* Ge diffusion along the coincidence interface of Cu(111) with Ta-terminated WC-type TaN(0001), matched at 4:3 surface cells, rotated by 30°, TaN strained by -0.6% and -0.6%: r2SCAN meta-GGA (remark: this method missed its lab check; an idealized interface; may depend on the cell's width) Ge interstitial/interstitialcy migration energy, [1̄01] direction 0.28 eV, Ge interstitial/interstitialcy migration energy, [12̄1] direction 0.28 eV